formula & symmetry & case & theory & mean nearest-neighbour distance [Å] & slab thickness d between the centres of the outermost atoms [Å] & closest atom–atom distance [Å] \\
\hline
N2TiZr & Pmmn, no. 59 & (010) surface plane, 4.5 Å thick & DFT (PBE) & 2.130 & 2.298 & 2.092 \\